Computed values

compound & space group & functional & result \\
\hline
Cu3O2(BO3) & P21/c & DFT (r2SCAN) & first-order pressure coefficient of the electronic gap -16.8 meV/GPa; computed band gap volume deformation potential 1.07 eV; computed change in the smallest direct energy gap per unit volumetric strain 0.71 eV; logarithmic derivative of the magnetic moment with respect to volume -0.81; incompressibility K 63.8 GPa \\
Mo3P2 & Pnma & DFT (r2SCAN) & ωp 2.85 eV; rms band velocity at the Fermi level 2.83 ×10⁵ m/s; ρλ 18.4 ×10⁻¹⁶ Ω m²; plasma frequency along the direction where it is lowest 2.15 eV; ωp,max 3.65 eV; resistivity scaling figure of merit ρλ for the best axis 12.3 ×10⁻¹⁶ Ω m² \\
Sr2PtAuIn4 & Amm2 & DFT (r2SCAN) & stiffness coefficient c44 25.3 GPa; stiffness coefficient c55 25.8 GPa; stiffness coefficient c66 51.8 GPa \\
Ti2V11 & R-3m & r2SCAN + SOC & local orbital moment on Ti for spin quantisation along the c axis -0.007 Bohr magnetons; mL(Ti) with spins along the a direction -0.006 Bohr magnetons \\
AgCrMo2O8 & P-3m1 & r2SCAN+U & in-plane (ab) hole effective mass 5.9 mₑ; hole effective mass along c 3.2 mₑ \\
LaPdSi2 & Cmcm & DFT (r2SCAN) & average volume of lanthanum atoms by Bader partitioning 21.5 Å³; average volume of palladium atoms by Bader partitioning 20.4 Å³; average volume of silicon atoms by Bader partitioning 18.5 Å³ \\
ordered Sc5Ge1.5Si1.5 & P-62m & DFT (r2SCAN) & N_3d(EF) of Sc in states/(eV·Sc atom) 0.79; N_4s(EF) of Ge in states/(eV·Ge atom) 0.005; N_4p(EF) of Ge in states/(eV·Ge atom) 0.067; N_3p(EF) of Si in states/(eV·Si atom) 0.071 \\
YPd4Sn & C2/m & DFT (r2SCAN) & R at λ = 450 nm 45 %; R at λ = 550 nm 51 %; R at λ = 633 nm 55 %; R at λ = 650 nm 55 % \\
ScIr2Si & Cmcm & DFT (r2SCAN) & principal component of the electric field gradient at the scandium site -1.43 ×10²¹ V/m²; asymmetry parameter η of the Sc EFG tensor 0.03; Sc quadrupolar coupling magnitude 7.59 MHz; position of the highest-frequency peak in the scandium NQR spectrum 1.63 MHz; principal component of the electric field gradient at the silicon site 0.87 ×10²¹ V/m²; asymmetry parameter η of the Si EFG tensor 0.63 \\
Sc8GeAs5 & I-4 & DFT (r2SCAN) & NN Sc–Ge separation 2.71 Å; NN Sc–As separation 2.72 Å \\
CsFePuS3 & P21/m & r2SCAN+rVV10 & ωp 0.23 eV; rms band velocity at the Fermi level 0.84 ×10⁵ m/s; ρλ 897 ×10⁻¹⁶ Ω m²; plasma frequency along the direction where it is lowest 0.09 eV; ωp,max 0.28 eV; resistivity scaling figure of merit ρλ for the best axis 542 ×10⁻¹⁶ Ω m² \\
CeErSe3 & Cmcm & r2SCAN+rVV10 & CBM effective mass 0.57 mₑ \\
PdAuGa4 & P4/mmm & DFT (r2SCAN) & CIELAB lightness L* 81; CIELAB a* (+ red, − green) 10; b* value -5; chroma in the CIE L*a*b* colour space 11 \\
ordered CaPt3As0.5P0.5 & Pmmn & DFT (r2SCAN) & computed band gap including spin-orbit coupling 0.00 eV \\
TiV4Cr & P4/mmm & DFT (r2SCAN) & CIELAB lightness L* 78; CIELAB a* (+ red, − green) 0.00; b* value -1; chroma in the CIE L*a*b* colour space 1 \\
YAu6Zn6 & Immm & DFT (r2SCAN) & average Y Bader charge 1.87 e; average Au Bader charge -0.71 e; average Zn Bader charge 0.40 e \\